{"compound": "ordered Cs2SeTe0.5S1.5", "space_group": "Cc, No. 9", "system": "P1 atomic arrangement with 38% mixed pairs", "method": "GGA-PBEsol", "remark": "doubtful: a label or description may not fit the structure that was computed", "ΔE relative to the P1 ordered structure (75% unlike pairs) [meV atom⁻¹]": -2.736}
{"compound": "As5P3", "space_group": "P1, No. 1", "system": "P1 atomic arrangement with 42% mixed pairs", "method": "RPA@r2SCAN", "ΔE relative to the P1 ordered structure (75% unlike pairs) [meV atom⁻¹]": -5.943}